DFT results

r2SCAN predicts that Ca4IrGa3(010) surface (space group Pmm2) (outermost layer Ca2IrGa, subsurface Ca2Ga2) has a work function φ of 3.10 eV.
r²SCAN+rVV10 gives Pb3SI3Br(10-1) surface (space group P2_1/m) (outermost layer I (out of PbIBr), subsurface PbBr (out of PbIBr) and Pb) a perpendicular relaxation of the outermost iodine atoms away from the slab's central plane of 0.11 Å.
r2SCAN predicts that the (010) surface of ScMgNi (space group Cmcm) (ending in Mg over Sc) has a work function φ of 3.50 eV.
r2SCAN predicts that F on O's site next to a vacancy of Y in cubic Y2O3 (space group Ia-3) (remark: the host may rearrange around F_O–v_Y(+1)) has an ε(1+/2-) − Ev of 0.79 eV.